DFT results

At the LAK on r2SCAN geometries level, an O atom (bonded to 2 In and 1 Ga; to 2 In, 1 Ga and 1 Zn without the defect; 2.63 Å from the defect) at an O vacancy (charge 0; the missing O was bonded to 2 Ga and 1 Zn; nearest metals In at 2.1 Å, Zn at 2.1 Å, Ga at 2.2 Å, Ga at 2.9 Å and In at 3.2 Å) in glassy InGaZnO4 (remark: such values missed their lab check; a learned potential made the glass) shows a quadrupole coupling C_Q of ¹⁷O of 3.81 MHz.

According to LAK on r2SCAN geometries, an O atom (bonded to 4 In; 3.07 Å from the defect) at interstitial H (charge -1; as H on metal; nearest metals In at 1.8 Å, In at 2.0 Å, In at 2.8 Å, In at 3.2 Å and In at 3.3 Å) in amorphous In2O3 (remark: such values missed their lab check; a learned potential made the glass; usually not the lowest form at this charge) has a quadrupole coupling C_Q of ¹⁷O of 2.97 MHz.

According to r2SCAN, an O atom (bonded to 3 In and 1 Ga; 2.48 Å from the defect) at an O vacancy holding one H (charge -1; as H on metal; the missing O was bonded to 3 In and 1 Zn; nearest metals Ga at 1.6 Å, In at 1.7 Å, In at 2.4 Å, Zn at 3.0 Å and In at 3.6 Å) in amorphous InGaZnO_x (In/Ga/Zn molar ratio 2/1/1) (remark: such values missed their lab check; a learned potential made the glass; metals trap two of the electrons, and in HSE06 such forms are almost never as stable as charge +1) has a quadrupole coupling C_Q of ¹⁷O of 3.49 MHz and a field-gradient asymmetry η of 0.47.

At the r2SCAN with semicore states level, an O atom (bonded to 2 In, 1 Ga and 1 Zn at 1.87 to 2.51 Å) in amorphous In-Ga-Zn oxide (In:Ga:Zn = 2:1:2) (defect-free, quenched sample 2) (remark: such values missed their lab check; a learned potential made the glass) shows a quadrupole coupling C_Q of ¹⁷O of -1.98 MHz.

According to r2SCAN, an O atom (bonded to 2 In and 1 Ga; 3.74 Å from the defect) at an O vacancy holding one H (charge +1; as H on metal; the missing O was bonded to 3 In and 1 Zn; nearest metals In at 2.1 Å, In at 2.3 Å, Zn at 2.4 Å, In at 2.7 Å and Zn at 3.1 Å) in amorphous InGaZnO_x (In/Ga/Zn molar ratio 4/2/3) (remark: such values missed their lab check; a learned potential made the glass) has a quadrupole coupling C_Q of ¹⁷O of 5.07 MHz and a field-gradient asymmetry η of 0.06.

According to r2SCAN, an O atom (bonded to 2 In, 1 Ga and 1 Zn; 3.94 Å from the defect) at an O vacancy holding one H (charge +1; as H on metal; the missing O was bonded to 3 In; nearest metals In at 2.1 Å, In at 2.1 Å, In at 2.1 Å, Ga at 3.5 Å and In at 3.8 Å) in amorphous InGaZnO_x (In/Ga/Zn molar ratio 3/1/1) (remark: such values missed their lab check; a learned potential made the glass) has a quadrupole coupling C_Q of ¹⁷O of -2.65 MHz and a field-gradient asymmetry η of 0.71.

According to LAK on r2SCAN geometries, an O atom (bonded to 3 Ga at 1.85 to 1.92 Å) in amorphous In-Ga-Zn oxide (In:Ga:Zn = 1:2:1) (defect-free, quenched sample 2) (remark: such values missed their lab check; a learned potential made the glass) has a quadrupole coupling C_Q of ¹⁷O of 3.89 MHz.

According to LAK on r2SCAN geometries, an O atom (bonded to 2 In and 1 Zn; 3.29 Å from the defect) at an O vacancy (charge +2; the missing O was bonded to 3 In and 1 Zn; nearest metals In at 2.3 Å, In at 2.4 Å, In at 2.4 Å, Zn at 2.7 Å and Ga at 3.6 Å) in amorphous InGaZnO_x (In/Ga/Zn molar ratio 4/1/1) (remark: such values missed their lab check; a learned potential made the glass; includes a lasting rearrangement of the glass) has a quadrupole coupling C_Q of ¹⁷O of 4.31 MHz.

According to LAK on r2SCAN geometries, an O atom (neighbours Zn at 1.97 Å (which has 4 O), Zn at 1.99 Å (4 O), Ga at 2.06 Å (5 O), Zn at 2.11 Å (5 O); 2.62 Å from the defect) at an O vacancy (charge +2; the missing O was bonded to 4 Zn; nearest metals Zn at 2.2 Å, Zn at 2.6 Å, Zn at 3.0 Å, Ga at 3.1 Å and Zn at 3.2 Å) in amorphous Ga-Zn oxide (Ga:Zn = 1:2) (remark: such values missed their lab check; a learned potential made the glass; the sign means little, as η is near 1) has a quadrupole coupling C_Q of ¹⁷O of 2.34 MHz and a field-gradient asymmetry η of 0.95.

According to r2SCAN, an O atom (bonded to 3 Ga; 3.86 Å from the defect) at an O vacancy holding two H (charge +2; as one H on metal and a hydroxyl; the missing O was bonded to 3 Ga; nearest metals Ga at 1.8 Å, Ga at 1.9 Å, Ga at 2.2 Å, Ga at 2.8 Å and Ga at 2.9 Å) in glassy Ga2O3 (remark: such values missed their lab check; a learned potential made the glass) has a quadrupole coupling C_Q of ¹⁷O of 4.74 MHz and a field-gradient asymmetry η of 0.43.

At the r2SCAN level, an O atom (bonded to 4 Zn at 1.95 to 2.04 Å) (the lower in coupling of 2 such) in amorphous oxide of In and Zn in the atomic ratio 1:5 (sample 1, generated by quenching, no defect introduced) (remark: such values missed their lab check; a learned potential made the glass) shows a quadrupole coupling C_Q of ¹⁷O of -2.14 MHz and a field-gradient asymmetry η of 0.57.

At the r2SCAN level, an O atom (bonded to 4 In; 2.75 Å from the defect) at interstitial H (charge -1; as H on metal; nearest metals In at 1.8 Å, In at 2.6 Å, In at 2.7 Å, In at 3.0 Å and In at 3.1 Å) in amorphous oxide of In and Zn in the atomic ratio 5:1 (remark: such values missed their lab check; a learned potential made the glass; usually not the lowest form at this charge) shows a quadrupole coupling C_Q of ¹⁷O of 3.70 MHz and a field-gradient asymmetry η of 0.48.